{"formula": "MnPTe₃", "sg": "C2/m, No. 12", "xc": "DFT (PBE)", "magnetization M [Bohr magnetons per atom]": 0.00}
{"formula": "Co₄Fe₃Pt", "sg": "I4/mmm, No. 139", "xc": "DFT (PBE)", "magnetization M [Bohr magnetons per atom]": 1.91}
{"formula": "C14 Laves phase Fe₂Ti", "xc": "DFT (LDA)", "magnetization M [Bohr magnetons per atom]": 0.37}
{"formula": "Cl₂Mn", "sg": "C2/m, No. 12", "case": "-3.6% biaxial (001) strain at constant perpendicular cell length", "xc": "hybrid DFT (HSE06)", "magnetization M [Bohr magnetons per atom]": 0.00}
{"formula": "CoCs₂F₆Li", "sg": "R3̄m, No. 166", "case": "(0001)-plane biaxial strain: +2%", "xc": "DFT (r2SCAN)", "magnetization M [Bohr magnetons per atom]": 0.40}
{"formula": "CuF₆Pb", "sg": "P1̄, No. 2", "case": "sheared by +0.75% between the [001] and [100] axes", "xc": "HSEsol", "magnetization M [Bohr magnetons per atom]": 0.12}
{"formula": "TaTiV2O8", "sg": "Cm", "case": "-3% biaxial strain in the (001) plane", "xc": "DFT (PBE)", "magnetization M [Bohr magnetons per atom]": 0.25}
{"formula": "CuNi₂O₄", "sg": "Fd3̄m, No. 227", "xc": "PBE+U", "magnetization M [Bohr magnetons per atom]": 0.14}
{"formula": "Ba₂NbO₆Ru", "sg": "P4/mmm, No. 123", "case": "(110)-plane biaxial strain: +3%", "xc": "MS2", "magnetization M [Bohr magnetons per atom]": 0.11}
{"formula": "Co₃Cu₃Sn₂", "sg": "R3̄m, No. 166", "xc": "DFT (PBE)", "magnetization M [Bohr magnetons per atom]": 0.40}
{"formula": "CoZnTe2", "sg": "P-4m2", "case": "-1.5% biaxial strain in the (001) plane", "xc": "DFT (r2SCAN)", "magnetization M [Bohr magnetons per atom]": 0.00}
{"formula": "AsClFeZn", "sg": "Cm, No. 8", "case": "(001)-plane biaxial strain: -2.4%", "xc": "PBE+D3(BJ)", "magnetization M [Bohr magnetons per atom]": 0.00}
{"formula": "LaO₃Ti", "sg": "P3̄m1, No. 164", "expt.": "LaO3Ti (phase not stated): saturation moment per atom 0.0014 μB (polycrystal, 4.2 K, weak ferromagnet, approximate value)", "xc": "PBEsol+U", "magnetization M [Bohr magnetons per atom]": 0.20}
{"formula": "bcc Fe", "sg": "Im-3m", "case": "-1.5% biaxial strain in the (001) plane", "expt.": "unstrained Fe (Im-3m): saturation moment per atom 2.216 μB (near 0 K)", "xc": "DFT (PBEsol)", "magnetization M [Bohr magnetons per atom]": 2.15}
{"formula": "FeNiH4", "sg": "Cmmm", "xc": "HSEsol", "magnetization M [Bohr magnetons per atom]": 0.38}
{"formula": "CrN", "sg": "Fm-3m", "case": "on the lattice of NbN", "xc": "DFT (PBE)", "magnetization M [Bohr magnetons per atom]": 1.45}
{"formula": "KNa3Ni4F12", "sg": "Pm", "xc": "PBE+U", "magnetization M [Bohr magnetons per atom]": 0.00}
{"formula": "Fe₂Ni", "sg": "I4/mmm, No. 139", "case": "P = 3 GPa", "xc": "DFT (PBE)", "magnetization M [Bohr magnetons per atom]": 1.86}
{"formula": "AsMnRu", "sg": "P6̄2m, No. 189", "expt.": "saturation moment per atom 1.3 μB (Fe2P type)", "xc": "DFT (PBEsol)", "magnetization M [Bohr magnetons per atom]": 1.31}
{"formula": "Au₂Ti", "sg": "I4/mmm, No. 139", "xc": "DFT (PBE)", "magnetization M [Bohr magnetons per atom]": 0.13}
{"formula": "Ba₂CrO₉P₂", "sg": "P2₁/m, No. 11", "xc": "PBE+U", "magnetization M [Bohr magnetons per atom]": 0.14}
{"formula": "MnSe₂Zn", "sg": "C2/m, No. 12", "case": "+2% biaxial (001) strain at constant perpendicular cell length", "xc": "DFT (LDA)", "magnetization M [Bohr magnetons per atom]": 0.00}
{"formula": "Cu₂Ga₂HfO₈Sn", "sg": "Imm2, No. 44", "case": "in the Cu₂In₂HfSnO₈ lattice", "xc": "DFT (LDA)", "magnetization M [Bohr magnetons per atom]": 0.03}
{"formula": "MnVP2", "sg": "P-3m1", "xc": "DFT (PBE)", "magnetization M [Bohr magnetons per atom]": 0.41}
{"formula": "As₂Mn₂Sr", "sg": "P3̄m1, No. 164", "case": "+1.6% biaxial (0001) strain at constant perpendicular cell length", "xc": "BLYP", "magnetization M [Bohr magnetons per atom]": 0.00}
{"formula": "L12 Cu₃Fe", "sg": "Pm3̄m, No. 221", "xc": "DFT (PBE)", "remark": "not the ground state", "magnetization M [Bohr magnetons per atom]": 0.66}
{"formula": "Li₂Te₂V", "sg": "P4̄m2, No. 115", "xc": "DFT (PBEsol)", "magnetization M [Bohr magnetons per atom]": 0.60}
{"formula": "Hf₂Ru₃Si₃V", "sg": "Amm2, No. 38", "xc": "SCAN", "magnetization M [Bohr magnetons per atom]": 0.16}
{"formula": "VSe2", "sg": "P-3m1", "xc": "PBE+D3(BJ)", "remark": "not the ground state; doubtful", "magnetization M [Bohr magnetons per atom]": 0.17}
{"formula": "B₂CoFe₂Pd", "sg": "Pma2, No. 28", "case": "in the Fe₂CoNiB₂ lattice", "xc": "DFT (PBEsol)", "magnetization M [Bohr magnetons per atom]": 0.62}
{"formula": "Ga₂InMn₃Ni₆", "sg": "P3̄m1, No. 164", "case": "(0001)-plane biaxial strain: +2.4%", "xc": "DFT (PBEsol)", "magnetization M [Bohr magnetons per atom]": 1.03}
{"formula": "CoHgPb₄", "sg": "I422, No. 97", "xc": "revTPSS", "magnetization M [Bohr magnetons per atom]": 0.23}